Computed values

With r²SCAN+rVV10 with HSE06 band edges, we obtain for the Y<sub>2</sub>SiO<sub>5</sub>(001)–Au(001) interface an n-type Schottky barrier height of 4.01 eV. With r²SCAN+rVV10, we obtain for YIr<sub>2</sub>(100) (Fd-3m) with a TaN(10-11) (P-62m) overlayer a work of interfacial separation of 3.75 J m-2, a shortest film–substrate distance of 2.18 Å and a V<sub>CPD</sub> of 0.26 eV. With r²SCAN+rVV10 with HSE06 band edges, we obtain for the phosphorene monolayer/Y(0001) interface (remark: the sheet didn't stay whole; this method failed a lab check: a barrier's change between two contacts, against spectra) an n-type Schottky barrier height of 0.744 eV and a p-type Schottky barrier height of 0.773 eV. Calculations on Ni(001) on WSi-ended W5Si3(110) (W5Si3 structure) with r²SCAN+rVV10 yield a metal–substrate distance of 1.56 Å. Calculations on ZnSnSb<sub>2</sub>(100) (I-42d)/AgInTe<sub>2</sub>(001) (I-42d), fit 2 with r²SCAN+rVV10 with HSE06 band edges (remark: not checked against measurements) yield a VBM of the film relative to the substrate of 0.27 eV and a CBM of the film relative to the substrate of -0.16 eV. With r²SCAN+rVV10, we obtain for P-3m1 Ge2As2Te5(0001) on Pnma SrY2O4(001) a work of interfacial separation of 0.48 J m-2, a shortest film–substrate distance of 2.89 Å and an interfacial dipole shift of 0.22 eV. With r²SCAN+rVV10, we obtain for the MgTiO<sub>3</sub>(0001)–Ni(001) interface (remark: this method failed a lab check: a work of adhesion's change between two substrates) a work of separation (WoS) of 1.00 J m-2, a work of adhesion (lesser of the work of separation and twice the metal surface energy) of 1.00 J m-2 and a θ<sub>c</sub> of 131 degrees. With r²SCAN+rVV10, we obtain for Pm-3m LaSn3(100) on Fm-3m TaN(100) a work of interfacial separation of 1.50 J m-2, a shortest film–substrate distance of 2.57 Å and a V<sub>CPD</sub> of 0.10 eV. With r2SCAN meta-GGA, we obtain for Au<sub>2</sub>Pb in contact with diamond(100) an interfacial energy γ of 4.78 J m-2. With r²SCAN+rVV10, we obtain for ZnSiN<sub>2</sub>(100) (Pna2<sub>1</sub>) with a MgRh<sub>2</sub>O<sub>4</sub>(111) (Fd-3m) overlayer a work of interfacial separation of 2.67 J m-2, a shortest film–substrate distance of 1.71 Å and an interfacial dipole shift of -1.74 eV. Calculations on ZnSe(100) (F-43m) with a SrO(100) (Fm-3m) overlayer with r²SCAN+rVV10 yield a work of interfacial separation of 0.88 J m-2, a shortest film–substrate distance of 1.95 Å and an interfacial dipole shift of -2.64 eV. With r²SCAN with hybrid band edges, we obtain for a film of amorphous Zr<sub>0.9</sub>Al<sub>0.1</sub>O<sub>1.67</sub>N<sub>0.19</sub> on GaN (remark: a learned potential made the glass) a valence band discontinuity (hole barrier) of 0.562 eV. With r²SCAN+rVV10, we obtain for NbRh<sub>3</sub>(110) (Pm-3m) with a CoSi<sub>2</sub>(110) (Fm-3m) overlayer a work of interfacial separation of 4.56 J m-2, a shortest film–substrate distance of 2.34 Å and a V<sub>CPD</sub> of 0.65 eV. With HSE06 hybrid DFT, we obtain for InGaSb<sub>2</sub>(112) (P-4m2) [zincblende (110)]/AgGaTe<sub>2</sub>(110) (I-42d), fit 2 (remark: not checked against measurements) a VBM of the film relative to the substrate of 0.60 eV and a CBM of the film relative to the substrate of -0.36 eV. With r²SCAN+rVV10, we obtain for Cmc21 MoP2(010) on Pnma NiSi(011) a work of interfacial separation of 2.75 J m-2, a shortest film–substrate distance of 2.20 Å and a V<sub>CPD</sub> of 0.12 eV. Calculations on the ZrS<sub>3</sub> monolayer/In(101) interface with r²SCAN+rVV10 yield an unrelaxed work of adhesion of 0.441 J m-2, an interlayer spacing at the contact of 3.169 Å, a WF of the contact of 3.926 eV and a change in vacuum level upon adsorption of the 2D material of 0.785 eV.